First-principles data

C9H5N (P-1), -1.5% biaxial strain in the (010) plane | r2SCAN+D3(BJ) | energy relative to the unstrained structure 0.980 meV/atom | mean biaxial stress (tension positive) -1.023 GPa
CuV3O8 (C2/m), -1% biaxial strain in the (010) plane | PBEsol (remark: doubtful) | energy relative to the unstrained structure 0.624 meV/atom | mean biaxial stress (tension positive) -0.781 GPa
L12 PtNi3, (111) in-plane biaxial strain of +1% | MEAM (force field) | energy relative to the unstrained structure 2.795 meV/atom | mean biaxial stress (tension positive) 3.643 GPa
Co2B (I4/mcm, No. 140), +0.5% uniaxial strain parallel to [110] | PET-OMat-S (machine-learned potential) | energy relative to the unstrained structure 0.183 meV/atom | uniaxial tensile stress (negative in compression) 1.439 GPa
PbSn4Se5 (C2/m, No. 12), (001) in-plane biaxial strain of -1.2% | SevenNet-l3i5 (machine-learned potential) | energy relative to the unstrained structure 1.925 meV/atom | mean biaxial stress (tension positive) -0.909 GPa
CoNiB (Aem2, No. 39), (100) in-plane biaxial strain of -0.75% | PET-OMat-S (machine-learned potential) | energy relative to the unstrained structure 1.434 meV/atom | mean biaxial stress (tension positive) -3.531 GPa
CrRuP (Pnma, No. 62), (001) biaxial strain, ε_∥ = +2.4%, ε_⊥ = 0 | SevenNet-l3i5 (machine-learned potential) | energy relative to the unstrained structure 13.50 meV/atom | mean biaxial stress (tension positive) 6.442 GPa
ordered PbS0.25Se0.5Te0.25 (C2/m, No. 12), (001) in-plane biaxial strain of +0.75% | r2SCAN | energy relative to the unstrained structure 0.953 meV/atom | mean biaxial stress (tension positive) 0.696 GPa